crystal; symmetry; functional; result
Hg4InGa7O16; No. 12; r²SCAN+rVV10; "density 8.28 g/cm3; formation energy with respect to competing phases 44 meV atom⁻¹; E_coh 4.18 eV per atom"
Bi2Re3O12; I4/mmm; DFT (r2SCAN); "density 8.72 g/cm3; formation energy with respect to competing phases 1 meV atom⁻¹; E_coh 5.26 eV per atom; density of states at the Fermi level 0.12 per eV per atom"
Sc5Hf6B10C6; No. 164; r²SCAN+rVV10; "density 8.15 g/cm3; formation energy with respect to competing phases 50 meV atom⁻¹; E_coh 7.27 eV per atom; density of states at the Fermi level 0.21 per eV per atom"
CaZnHf2O6; No. 148; DFT (r2SCAN); "density 7.43 g/cm3; formation energy with respect to competing phases 91 meV atom⁻¹; E_coh 6.54 eV per atom"